{"formula": "Er₂MgSi₂(301) surface", "sg": "P4/mbm, tetragonal", "xc": "r2SCAN meta-GGA", "WF [eV]": 3.7}